tetragonal Sc2SbTe (P4/mmm, No. 123), (110) slab, 14.5 Å film | DFT-HSE06 | calculated band gap E_g: 0.00 eV